DFT results

We ran PBEsol on Sc6RhP2 in P-62m and found that its cell volume per atom is 18.6 Å3/atom. When HgCdSTe in R3m is calculated with HSE06, the cell volume per atom is 30.5 Å3/atom. We ran rVV10 on In2Ga2STe3 in Pm and found that its cell volume per atom is 32.0 Å3/atom. When La2Ag2O5 in C2/m (-4.5% biaxial strain in the (100) plane) is calculated with r²SCAN+D4, the cell volume per atom is 14.3 Å3/atom. We ran PBEsol on strontium orthosilicate (Sr2SiO4) in Fddd and found that its cell volume per atom is 14.9 Å3/atom. When RbNaZnS2 in C2/c is calculated with HSE06, the cell volume per atom is 25.8 Å3/atom. We ran PET-OMat-S (machine-learned potential) on BaSrSb in P4/nmm and found that its cell volume per atom is 41.5 Å3/atom. When CoNi2 in I4/mmm is calculated with SevenNet-0 (machine-learned potential), the cell volume per atom is 10.9 Å3/atom.